{"compound": "the reaction Al(N(CH3)2)2* + TaCl5* → Al(N(CH3)2)2Cl* + TaCl4* on Al-terminated Al3Ta(110)", "method": "RPBE//rev-vdW-DF2", "remark": "a lower minimum lies just before the saddle", "activation energy Ea (reference: reactants adsorbed separately) [eV]": 0.24}
{"compound": "amorphous InGaZnO4 generated with a cooling rate of 3 K/ps", "system": "O atom (bonded to 1 In and 2 Ga; 3.81 Å from the defect) at interstitial H (charge -1; as a hydroxyl; nearest metals Ga at 2.4 Å, In at 2.7 Å, Ga at 2.7 Å, In at 2.9 Å and Ga at 3.2 Å)", "method": "DFT-r2SCAN", "remark": "not checked against measurements; a learned potential made the glass; it may ionize in a larger cell; metals trap two of the electrons, and in HSE06 such forms are almost never as stable as charge +1; without the cell's charged background, about 0.2 eV higher per unit of positive charge; with the core hole its sign may differ", "O 1s binding energy shift without final-state effects, relative to the O average in the defect-free film [eV]": -0.11, "initial-state O 1s core-level shift (CLS) from the same atom's binding energy in the pristine structure [eV]": -0.03}
{"compound": "a-In–Ga–Zn–O with cation ratio In:Ga:Zn = 1:1:4", "system": "O atom (bonded to 1 Ga and 3 Zn; 3.04 Å from the defect) at an O vacancy (charge 0; the missing O was bonded to 1 Ga and 2 Zn; nearest metals Ga at 1.5 Å, Zn at 1.7 Å, Zn at 1.7 Å, Zn at 3.4 Å and Zn at 3.4 Å)", "method": "HSE06 on r²SCAN geometries", "remark": "such values missed their lab check; a learned potential made the glass", "C_Q (e²qQ/h) of ¹⁷O [MHz]": 2.76}
{"compound": "N_S in freestanding 1L WS2 (2H phase, biaxial strain ε = −2%)", "method": "DFT-HSE06", "favored charge state with the Fermi energy at the gap centre [e]": -1, "most positive thermodynamically stable charge [e]": 0.00, "minimum stable defect charge q_min [e]": -1}
{"compound": "MoO2⁻ formation by electron attachment to gas-phase MoO2F with loss of a neutral fluorine atom", "method": "ωB97M-V//ωB97X-D3(BJ)", "remark": "not checked against measurements", "thermodynamic energy threshold E_thr at 0 K [eV]": 3.77}
{"compound": "Zr5Sb3As", "space_group": "P6_3/mcm", "system": "r2SCAN structure", "method": "r²SCAN + Boltzmann transport with a constant mean free path", "remark": "this method missed its lab check", "apparent charge-carrier density from the modulus of the mean Hall constant at 295 K [×10²² cm⁻³]": 1.90, "Hall mobility at 295 K normalized to a 1 nm mean free path [cm²/(V s)]": 1.83}
{"compound": "gas-phase dissociative electron attachment e⁻ + ZrCl3(SMe) → ZrCl2(SMe)⁻ (rearranged) + Cl", "method": "CCSD(T)//ωB97X-D3(BJ)", "remark": "not checked against measurements; a ground state's spin is unsure", "thermodynamic energy threshold E_thr at 0 K [eV]": 3.69}
{"compound": "vacancy-compensated Y-doped Pca2₁ ZrO2, Y on 6.25% of cation sites and vacancies on 1.56% of O sites", "system": "stress-free, one quasi-random Zr30Y2O63 cell", "method": "DFT-r2SCAN", "lattice parameter a [Å]": 5.296, "b [Å]": 5.088, "c lattice parameter [Å]": 5.125}
{"compound": "CoSi2", "space_group": "Fm-3m", "system": "Pt on Si's site", "method": "DFT-PBEsol", "remark": "not checked against measurements", "formation energy above that of the most favorable Pt site, at the Co-rich extreme where the formation energy of a native defect falls to zero [eV]": 1.50, "formation energy above that of the most favorable Pt site, at the Si-rich extreme where the formation energy of a native defect falls to zero [eV]": 2.78, "relative formation energy of Pt (most stable site = 0) at chemical potentials midway between the two limits [eV]": 2.14}
{"compound": "dissociation step *CH3CO → *CH3 + *CO on O/Ru(0001) with 13.8 O atoms per nm² already on the surface", "system": "1.02 nm² cell", "method": "r²SCAN+rVV10//rev-vdW-DF2", "remark": "not checked against measurements", "ΔEr (each adsorbed species calculated separately) [eV]": 0.37}
{"compound": "GaMe3 adsorbed on α-cristobalite SiO2(101) with 4.9 single silanols per nm²", "system": "coverage 0.61 per nm², intact", "method": "r²SCAN+rVV10", "deformation energy of the surface [eV]": 0.13, "adsorbate deformation energy [eV]": 0.09, "interaction energy between the distorted adsorbate and distorted surface [eV]": -1.03, "adsorption energy contribution from nonlocal vdW correlation [eV]": -0.28}
{"compound": "Gd-doped wurtzite GaN with Gd on 8.33% of cation sites", "system": "stress-free, one quasi-random Ga44Gd4N48 cell", "method": "r²SCAN+rVV10", "remark": "not checked against measurements", "ε⊥^S (static, E ⊥ c)": 10.22, "static dielectric constant along c at fixed strain": 11.61}
{"compound": "gaseous Ni(PF3)", "system": "name: (trifluorophosphine)nickel", "method": "ωB97M-V without VV10//ωB97X-D3(BJ)", "electric dipole moment [D]": 3.70}
{"compound": "cubic InP", "space_group": "F-43m", "system": "Li(In), with the pure elements as reservoirs", "method": "DFT-HSE06", "remark": "not checked against measurements", "formation energy with the Fermi level at midgap [eV]": 1.27, "preferred defect charge q with the electron chemical potential at mid-gap [e]": -2, "E_form at the VBM (q = -1) [eV]": 2.33, "E_form at the VBM (q = -2) [eV]": 2.69}
{"compound": "(100) silicon substrate, originally bare with buckled dimers in a p(2×2) pattern, that has taken up 1.7 × 10¹⁴ Cl atoms cm⁻²", "system": "recoil ejection of SiCl from the surface, kick along the outward normal to the group SiCl as a whole, which has 3 Si-Si bonds to the surface and whose Si lies 1.93 Å below the highest atom, 1.18 nm² cell at 0 K, one trajectory after a recoil of 9.227 eV", "method": "r²SCAN molecular dynamics", "force pulling the SiCl fragment back toward the surface at 9.84 fs [eV/Å]": 3.36, "force pulling the SiCl fragment back toward the surface at 20.49 fs [eV/Å]": 4.52, "force pulling the SiCl fragment back toward the surface at 34.32 fs [eV/Å]": 3.18, "force pulling the SiCl fragment back toward the surface at 50.8 fs [eV/Å]": 1.89, "force pulling the SiCl fragment back toward the surface at 68.78 fs [eV/Å]": 1.81, "force pulling the SiCl fragment back toward the surface at 90.39 fs [eV/Å]": 1.27}
{"compound": "one Ag atom on free-standing pristine monolayer 1T-ZrS2", "method": "rev-vdW-DF2 on r²SCAN+rVV10 geometries", "remark": "the same calculation in r2SCAN+rVV10 missed its lab check; may not be converged", "ΔETS for atom permeation, referenced to the gas-phase atom [eV]": 1.19}